First-principles data

We ran HSE06 on r2SCAN geometries on an O atom (bonded to 4 In; 3.33 Å from the defect) at an O vacancy (charge 0; the missing O was bonded to 3 In; nearest metals In at 1.7 Å, In at 1.8 Å, In at 2.1 Å, In at 3.5 Å and In at 3.8 Å) in a-In-Zn-O (cation ratio In:Zn = 5:1) (remark: such values missed their lab check; a learned potential made the glass; it may ionize in a larger cell) and found that its quadrupole coupling C_Q of ¹⁷O is -2.56 MHz.

We ran LAK on r2SCAN geometries on an O atom (bonded to 3 In and 1 Ga; 3.02 Å from the defect) at an O vacancy holding one H (charge +1; as H on metal; the missing O was bonded to 3 In and 1 Zn; nearest metals In at 2.1 Å, In at 2.2 Å, Zn at 2.6 Å, In at 2.7 Å and Zn at 2.9 Å) in amorphous phase of In-Ga-Zn-O with 3:1:1 cation stoichiometry (remark: such values missed their lab check; a learned potential made the glass; the sign means little, as η is near 1) and found that its quadrupole coupling C_Q of ¹⁷O is 1.04 MHz.

When an O atom (bonded to 3 In and 1 Ga at 1.97 to 2.31 Å) in amorphous In-Ga oxide (In:Ga = 2:1) (defect-free, quenched sample 5) is calculated with LAK on r2SCAN geometries (remark: such values missed their lab check; a learned potential made the glass), the quadrupole coupling C_Q of ¹⁷O is 3.53 MHz.

We ran LAK on r2SCAN geometries on an O atom (neighbours Ga at 1.87 Å (which has 4 O), Ga at 1.89 Å (4 O), Ga at 2.04 Å (5 O); 3.32 Å from the defect) at an O vacancy with one H 2.5 Å away (charge -1; as H on metal; the missing O was bonded to 2 Ga and 2 Zn; the metals nearest to the vacant site are Zn at 1.6 Å, Ga at 2.1 Å, Ga at 2.2 Å, Zn at 2.4 Å and Ga at 3.6 Å) in a-Ga-Zn-O (cation ratio Ga:Zn = 2:1) (remark: such values missed their lab check; a learned potential made the glass; metals trap two of the electrons) and found that its quadrupole coupling C_Q of ¹⁷O is 5.30 MHz and its field-gradient asymmetry η is 0.14.

We ran LAK on r2SCAN geometries on an O atom (bonded to 2 Ga and 2 Zn; 3.68 Å from the defect) at interstitial H (charge -1; as a hydroxyl; nearest metals Ga at 2.3 Å, Ga at 2.6 Å, Ga at 2.7 Å, Zn at 3.0 Å and Ga at 3.2 Å) in amorphous Ga-Zn oxide (Ga:Zn = 5:1) (remark: such values missed their lab check; a learned potential made the glass; metals trap two of the electrons; includes a lasting rearrangement of the glass) and found that its quadrupole coupling C_Q of ¹⁷O is -3.03 MHz.

We ran LAK on r2SCAN geometries on an O atom (bonded to 1 In and 2 Ga; 2.59 Å from the defect) at an O vacancy with one H 3.6 Å away (charge -1; as H on metal; the missing O was bonded to 1 In and 2 Ga; the metals nearest to the vacant site are In at 1.5 Å, Ga at 1.7 Å, In at 2.5 Å, Ga at 3.0 Å and Ga at 3.3 Å) in a-In-Ga-O (cation ratio In:Ga = 1:2) (remark: such values missed their lab check; a learned potential made the glass; metals trap two of the electrons, and in HSE06 such forms are almost never as stable as charge +1; the sign means little, as η is near 1) and found that its quadrupole coupling C_Q of ¹⁷O is 3.72 MHz.

When an O atom (bonded to 2 Ga and 1 Zn; 2.72 Å from the defect) at an O vacancy holding one H (charge -1; as H on metal; the missing O was bonded to 1 Ga and 2 Zn; nearest metals Ga at 1.8 Å, Zn at 1.9 Å, Zn at 2.5 Å, Ga at 2.9 Å and Zn at 3.4 Å) in amorphous phase of In-Ga-Zn-O with 1:3:6 cation stoichiometry is calculated with r²SCAN (remark: such values missed their lab check; a learned potential made the glass; it may ionize in a larger cell; metals trap two of the electrons, and in HSE06 such forms are almost never as stable as charge +1), the quadrupole coupling C_Q of ¹⁷O is 4.18 MHz and the field-gradient asymmetry η is 0.25.

When an O atom (bonded to 3 Ga; 2.66 Å from the defect) at an O vacancy (charge 0; the missing O was bonded to 3 Ga; nearest metals Ga at 1.7 Å, Ga at 1.7 Å, Ga at 2.1 Å, Ga at 3.1 Å and Ga at 3.2 Å) in amorphous Ga2O3 is calculated with r²SCAN (remark: such values missed their lab check; a learned potential made the glass; the sign means little, as η is near 1), the quadrupole coupling C_Q of ¹⁷O is 4.78 MHz and the field-gradient asymmetry η is 0.90.

We ran HSE06 on r2SCAN geometries on an O atom (bonded to 3 In and 1 Zn; 3.48 Å from the defect) at interstitial H (charge -1; as H on metal; nearest metals In at 1.8 Å, Zn at 1.9 Å, Ga at 2.3 Å, In at 2.6 Å and In at 3.5 Å) in amorphous In-Ga-Zn oxide (In:Ga:Zn = 2:3:1) (remark: such values missed their lab check; a learned potential made the glass; usually not the lowest form at this charge; includes a lasting rearrangement of the glass) and found that its quadrupole coupling C_Q of ¹⁷O is 1.21 MHz.

We ran r²SCAN on an O atom (bonded to 2 In and 2 Zn; 3.44 Å from the defect) at an O vacancy holding one H (charge +1; as H on metal; the missing O was bonded to 3 In; nearest metals In at 2.1 Å, In at 2.2 Å, In at 2.5 Å, Zn at 3.1 Å and Zn at 3.1 Å) in a-In-Zn-O (cation ratio In:Zn = 2:1) (remark: such values missed their lab check; a learned potential made the glass; the sign means little, as η is near 1) and found that its quadrupole coupling C_Q of ¹⁷O is 1.83 MHz and its field-gradient asymmetry η is 0.98.

We ran HSE06 on r2SCAN geometries on an O atom (bonded to 2 Ga and 1 Zn; 3.67 Å from the defect) at an O vacancy with one H 3.9 Å away (charge -1; as H on metal; the missing O was bonded to 1 In, 2 Ga and 1 Zn; the metals nearest to the vacant site are Ga at 1.8 Å, In at 2.0 Å, In at 2.2 Å, Zn at 2.5 Å and In at 3.2 Å) in amorphous phase of In-Ga-Zn-O with 1:2:1 cation stoichiometry (remark: such values missed their lab check; a learned potential made the glass; the structure isn't a minimum in HSE06; metals trap two of the electrons, and in HSE06 such forms are almost never as stable as charge +1) and found that its quadrupole coupling C_Q of ¹⁷O is 4.76 MHz.

We ran r²SCAN on an O atom (of a hydroxyl; neighbours Ga at 1.88 Å (which has 5 O), Zn at 2.10 Å (5 O); H at 0.971 Å; 0.97 Å from the defect) at an O vacancy holding two H (charge +2; as one H on metal and a hydroxyl; the missing O was bonded to 1 Ga and 3 Zn; nearest metals Zn at 1.8 Å, Zn at 1.9 Å, Ga at 2.2 Å, Zn at 2.9 Å and Ga at 3.3 Å) in amorphous phase of In-Ga-Zn-O with 1:3:2 cation stoichiometry (remark: such values missed their lab check; a learned potential made the glass) and found that its quadrupole coupling C_Q of ¹⁷O is -6.43 MHz and its field-gradient asymmetry η is 0.78.

When an O atom (bonded to 4 In at 2.09 to 2.31 Å) in In2O3 (amorphous) (defect-free, quenched sample 7) is calculated with r2SCAN with semicore states (remark: such values missed their lab check; a learned potential made the glass), the quadrupole coupling C_Q of ¹⁷O is 3.05 MHz.

When an O atom (bonded to 2 In and 2 Zn; 3.74 Å from the defect) at an O vacancy with one H 3.8 Å away (charge -1; as H on metal; the missing O was bonded to 1 Ga and 2 Zn; the metals nearest to the vacant site are In at 1.6 Å, In at 1.8 Å, Zn at 1.9 Å, Zn at 3.5 Å and In at 3.6 Å) in amorphous In-Ga-Zn oxide (In:Ga:Zn = 5:1:3) is calculated with r²SCAN (remark: such values missed their lab check; a learned potential made the glass; it may ionize in a larger cell; metals trap two of the electrons, and in HSE06 such forms are almost never as stable as charge +1), the quadrupole coupling C_Q of ¹⁷O is -1.63 MHz and the field-gradient asymmetry η is 0.41.

We ran r²SCAN on an O atom (bonded to 1 Ga and 2 Zn; 3.52 Å from the defect) at an O vacancy (charge 0; the missing O was bonded to 2 Ga and 1 Zn; nearest metals Ga at 1.4 Å, Zn at 1.9 Å, Ga at 2.0 Å, Ga at 3.3 Å and Ga at 3.4 Å) in amorphous Ga-Zn oxide (Ga:Zn = 1:1) (remark: such values missed their lab check; a learned potential made the glass) and found that its quadrupole coupling C_Q of ¹⁷O is 5.27 MHz and its field-gradient asymmetry η is 0.14.

When an O atom (bonded to 3 In and 1 Ga; 3.36 Å from the defect) at an O vacancy holding one H (charge -1; as H on metal; the missing O was bonded to 2 In and 1 Ga; nearest metals Ga at 1.6 Å, In at 1.6 Å, In at 2.8 Å, Ga at 3.2 Å and Zn at 3.5 Å) in amorphous phase of In-Ga-Zn-O with 2:1:2 cation stoichiometry is calculated with LAK on r2SCAN geometries (remark: such values missed their lab check; a learned potential made the glass; it may ionize in a larger cell; metals trap two of the electrons, and in HSE06 such forms are almost never as stable as charge +1), the quadrupole coupling C_Q of ¹⁷O is 2.95 MHz.

We ran LAK on r2SCAN geometries on an O atom (bonded to 3 Ga; 2.34 Å from the defect) at an O vacancy with one H 3.2 Å away (charge -1; as H on metal; the missing O was bonded to 1 In and 2 Ga; the metals nearest to the vacant site are In at 1.7 Å, Ga at 1.7 Å, Ga at 2.2 Å, Ga at 2.6 Å and Ga at 3.5 Å) in a-In-Ga-O (cation ratio In:Ga = 1:1) (remark: such values missed their lab check; a learned potential made the glass; metals trap two of the electrons, and in HSE06 such forms are almost never as stable as charge +1; includes a lasting rearrangement of the glass) and found that its quadrupole coupling C_Q of ¹⁷O is 5.56 MHz.

We ran LAK on r2SCAN geometries on an O atom (bonded to 1 Ga and 3 Zn at 1.93 to 2.07 Å) in amorphous phase of In-Ga-Zn-O with 1:1:4 cation stoichiometry (defect-free, quenched sample 6) (remark: such values missed their lab check; a learned potential made the glass) and found that its quadrupole coupling C_Q of ¹⁷O is 1.57 MHz.

We ran r²SCAN on an O atom (bonded to 3 In and 1 Ga; 3.34 Å from the defect) at an O vacancy holding two H (charge +2; as one H on metal and a hydroxyl; the missing O was bonded to 2 Ga and 1 Zn; nearest metals Ga at 1.8 Å, Ga at 1.9 Å, Zn at 2.6 Å, Ga at 2.9 Å and Ga at 3.7 Å) in amorphous phase of In-Ga-Zn-O with 1:4:1 cation stoichiometry (remark: such values missed their lab check; a learned potential made the glass) and found that its quadrupole coupling C_Q of ¹⁷O is -2.46 MHz and its field-gradient asymmetry η is 0.16.

We ran LAK on r2SCAN geometries on an O atom (bonded to 3 In; 2.37 Å from the defect) at an O vacancy (charge +2; the missing O was bonded to 4 In; nearest metals In at 2.0 Å, In at 2.2 Å, In at 2.3 Å, In at 2.3 Å and Ga at 3.4 Å) in amorphous phase of In-Ga-Zn-O with 10:1:1 cation stoichiometry (remark: such values missed their lab check; a learned potential made the glass) and found that its quadrupole coupling C_Q of ¹⁷O is 2.39 MHz.

We ran HSE06 on r2SCAN geometries on an O atom (bonded to 1 In and 2 Ga; 2.62 Å from the defect) at an O vacancy with one H 2.2 Å away (charge -1; as H on metal; the missing O was bonded to 2 In and 2 Ga; the metals nearest to the vacant site are In at 1.5 Å, Zn at 1.7 Å, In at 2.3 Å, Ga at 2.8 Å and Ga at 3.7 Å) in amorphous phase of In-Ga-Zn-O with 4:2:3 cation stoichiometry (remark: such values missed their lab check; a learned potential made the glass; metals trap two of the electrons, and in HSE06 such forms are almost never as stable as charge +1; the sign means little, as η is near 1) and found that its quadrupole coupling C_Q of ¹⁷O is -4.15 MHz.

When an O atom (bonded to 4 In at 2.16 to 2.28 Å) in a-In-Ga-O (cation ratio In:Ga = 3:1) (defect-free, quenched sample 8) is calculated with LAK on r2SCAN geometries (remark: such values missed their lab check; a learned potential made the glass), the quadrupole coupling C_Q of ¹⁷O is 3.32 MHz.

We ran r²SCAN on an O atom (bonded to 3 In and 1 Ga; 3.29 Å from the defect) at an O vacancy (charge 0; the missing O was bonded to 1 In, 1 Ga and 1 Zn; nearest metals Zn at 1.5 Å, In at 1.6 Å, Ga at 2.6 Å, Ga at 3.3 Å and In at 3.7 Å) in amorphous InGaZnO4 (cooled at 3 K/ps) (remark: such values missed their lab check; a learned potential made the glass) and found that its quadrupole coupling C_Q of ¹⁷O is 3.45 MHz and its field-gradient asymmetry η is 0.61.

We ran r²SCAN on an O atom (bonded to 2 Ga and 1 Zn; to 1 In, 2 Ga and 1 Zn without the defect; 2.65 Å from the defect) at interstitial H (charge -1; as a hydroxyl; nearest metals Ga at 2.4 Å, In at 2.5 Å, Ga at 2.7 Å, Zn at 2.7 Å and In at 2.7 Å) in amorphous phase of In-Ga-Zn-O with 2:1:1 cation stoichiometry (remark: such values missed their lab check; a learned potential made the glass; metals trap two of the electrons, and in HSE06 such forms are almost never as stable as charge +1; includes a lasting rearrangement of the glass) and found that its quadrupole coupling C_Q of ¹⁷O is -3.15 MHz and its field-gradient asymmetry η is 0.83.

When an O atom (bonded to 3 Ga; 2.66 Å from the defect) at an O vacancy holding one H (charge -1; as H on metal; the missing O was bonded to 1 In and 2 Ga; nearest metals Ga at 1.6 Å, Ga at 2.0 Å, In at 2.2 Å, Ga at 3.3 Å and Ga at 3.3 Å) in a-In-Ga-O (cation ratio In:Ga = 1:5) is calculated with LAK on r2SCAN geometries (remark: such values missed their lab check; a learned potential made the glass; metals trap two of the electrons, and in HSE06 such forms are almost never as stable as charge +1), the quadrupole coupling C_Q of ¹⁷O is 4.46 MHz.

When an O atom (bonded to 4 In; 2.77 Å from the defect) at an O vacancy holding one H (charge +1; as H on metal; the missing O was bonded to 3 In and 1 Zn; nearest metals In at 2.2 Å, In at 2.3 Å, Zn at 2.5 Å, In at 2.6 Å and Ga at 3.3 Å) in amorphous phase of In-Ga-Zn-O with 4:1:1 cation stoichiometry is calculated with HSE06 on r2SCAN geometries (remark: such values missed their lab check; a learned potential made the glass), the quadrupole coupling C_Q of ¹⁷O is 2.86 MHz.

We ran LAK on r2SCAN geometries on an O atom (bonded to 3 In and 1 Zn; 3.54 Å from the defect) at interstitial H (charge +1; as a hydroxyl; nearest metals In at 2.5 Å, Ga at 2.5 Å, In at 2.6 Å, In at 2.7 Å and Zn at 2.8 Å) in amorphous phase of In-Ga-Zn-O with 3:1:2 cation stoichiometry (remark: such values missed their lab check; a learned potential made the glass) and found that its quadrupole coupling C_Q of ¹⁷O is -2.50 MHz.

When an O atom (bonded to 2 In and 2 Zn; 3.63 Å from the defect) at an O vacancy holding two H (charge +2; as one H on metal and a hydroxyl; the missing O was bonded to 3 In and 1 Zn; nearest metals In at 2.0 Å, Zn at 2.3 Å, In at 2.4 Å, In at 2.8 Å and Zn at 2.8 Å) in amorphous phase of In-Ga-Zn-O with 2:1:3 cation stoichiometry is calculated with LAK on r2SCAN geometries (remark: such values missed their lab check; a learned potential made the glass), the quadrupole coupling C_Q of ¹⁷O is -2.33 MHz.

We ran LAK on r2SCAN geometries on an O atom (bonded to 1 In and 3 Zn; 3.88 Å from the defect) at an O vacancy with one H 3.6 Å away (charge -1; as H on metal; the missing O was bonded to 1 In and 3 Zn; the metals nearest to the vacant site are In at 2.0 Å, Zn at 2.1 Å, In at 2.4 Å, In at 2.6 Å and Zn at 3.1 Å) in a-In-Zn-O (cation ratio In:Zn = 1:1) (remark: such values missed their lab check; a learned potential made the glass; it may ionize in a larger cell; metals trap two of the electrons, and in HSE06 such forms are almost never as stable as charge +1) and found that its quadrupole coupling C_Q of ¹⁷O is 1.67 MHz.

When an O atom (bonded to 1 In and 3 Zn; 3.07 Å from the defect) at an O vacancy (charge 0; the missing O was bonded to 2 In and 2 Zn; nearest metals In at 1.7 Å, Zn at 1.9 Å, Zn at 2.1 Å, In at 2.9 Å and Zn at 3.2 Å) in a-In-Zn-O (cation ratio In:Zn = 1:5) is calculated with HSE06 on r2SCAN geometries (remark: such values missed their lab check; a learned potential made the glass; it may ionize in a larger cell), the quadrupole coupling C_Q of ¹⁷O is -1.75 MHz.

We ran LAK on r2SCAN geometries on an O atom (bonded to 2 In and 1 Ga; 3.05 Å from the defect) at an O vacancy holding one H (charge +1; as H on metal; the missing O was bonded to 2 In and 1 Ga; nearest metals In at 1.9 Å, In at 2.1 Å, Ga at 2.7 Å, Ga at 3.1 Å and Ga at 3.4 Å) in amorphous phase of In-Ga-Zn-O with 3:2:1 cation stoichiometry (remark: such values missed their lab check; a learned potential made the glass) and found that its quadrupole coupling C_Q of ¹⁷O is 4.16 MHz.

When an O atom (bonded to 3 In and 1 Zn; 2.26 Å from the defect) at interstitial H (charge +1; as a hydroxyl; nearest metals In at 2.5 Å, In at 2.5 Å, In at 2.6 Å, In at 2.7 Å and In at 3.5 Å) in amorphous In-Zn oxide (In:Zn = 1:2) is calculated with HSE06 on r2SCAN geometries (remark: such values missed their lab check; a learned potential made the glass; includes a lasting rearrangement of the glass), the quadrupole coupling C_Q of ¹⁷O is -2.67 MHz.